Simulation summary

At the DFT (r2SCAN) level, LaYSi (lanthanum yttrium silicide) in I4/mmm shows a mean Bader charge (La) of 1.24 e, a mean Bader charge (Y) of 0.97 e and a mean Bader charge (Si) of -2.21 e.

At the DFT (r2SCAN) level, Y2CuAs2 (yttrium copper arsenide) in P63/mmc shows a mean Bader charge (Y) of 1.74 e, a mean Bader charge (Cu) of -0.26 e and a mean Bader charge (As) of -1.61 e.

According to r2SCAN+rVV10, Ba2IrN (barium iridium nitride) in I-42d has a mean Bader charge (Ba) of 0.94 e, a mean Bader charge (Ir) of -0.59 e and a mean Bader charge (N) of -1.29 e.

At the r2SCAN+rVV10 level, BiTiS2 (bismuth titanium sulfide) in P3m1 shows a mean Bader charge (Bi) of 0.44 e, a mean Bader charge (Ti) of 1.75 e and a mean Bader charge (S) of -1.09 e.

According to DFT (r2SCAN), the Ta-Pd-Sn compound TaPd9Sn2 in P4/mmm has a mean Bader charge (Ta) of 1.64 e, a mean Bader charge (Pd) of -0.36 e and a mean Bader charge (Sn) of 0.81 e.

At the r2SCAN+U level, CsUNpO6 in Imma shows a mean Bader charge (Cs) of 0.93 e, a mean Bader charge (U) of 3.05 e, a mean Bader charge (Np) of 2.76 e and a mean Bader charge (O) of -1.12 e.

At the DFT (r2SCAN) level, the Ca-Ni-Cu compound Ca3Ni4Cu4 in I-43m shows a mean Bader charge (Ca) of 1.37 e, a mean Bader charge (Ni) of -0.44 e and a mean Bader charge (Cu) of -0.59 e.

According to DFT (r2SCAN), the V-Cr compound VCr2 in I4/mmm has a mean Bader charge (V) of 0.46 e and a mean Bader charge (Cr) of -0.23 e.

At the r2SCAN+rVV10 level, Rb2Pa2PuTe6 (rubidium protactinium plutonium telluride) in C2/m shows a mean Bader charge (Rb) of 0.80 e, a mean Bader charge (Pa) of 1.89 e, a mean Bader charge (Pu) of 1.50 e and a mean Bader charge (Te) of -1.15 e.

At the DFT (r2SCAN) level, La3PdSi2 (lanthanum palladium silicide) in Pnma shows a mean Bader charge (La) of 1.35 e, a mean Bader charge (Pd) of -1.10 e and a mean Bader charge (Si) of -1.47 e.

At the DFT (r2SCAN) level, K3EuSi3O8(OH)2 in Pnma shows a mean Bader charge (K) of 0.88 e, a mean Bader charge (Eu) of 2.19 e, a mean Bader charge (H) of 0.63 e, a mean Bader charge (Si) of 3.31 e and a mean Bader charge (O) of -1.60 e.

According to DFT (r2SCAN), BaLaCuSi3 (barium lanthanum copper silicide) in Fmmm has a mean Bader charge (Ba) of 1.17 e, a mean Bader charge (La) of 1.45 e, a mean Bader charge (Cu) of -0.42 e and a mean Bader charge (Si) of -0.73 e.

At the DFT (r2SCAN) level, CaY5Au6 in Cmmm shows a mean Bader charge (Ca) of 1.38 e, a mean Bader charge (Y) of 1.74 e and a mean Bader charge (Au) of -1.68 e.

At the DFT (r2SCAN) level, the Mn-Ru compound MnRu3 in P63/mmc shows a mean Bader charge (Mn) of 0.69 e and a mean Bader charge (Ru) of -0.23 e.

At the DFT (r2SCAN) level, CsOsO3N (cesium osmiamate) in Pnma shows a mean Bader charge (Cs) of 0.93 e, a mean Bader charge (Os) of 2.53 e, a mean Bader charge (O) of -0.90 e and a mean Bader charge (N) of -0.77 e.

At the r2SCAN+rVV10 level, Sn2Sb2Te5 in P-3m1 shows a mean Bader charge (Sn) of 0.69 e, a mean Bader charge (Sb) of 0.59 e and a mean Bader charge (Te) of -0.51 e.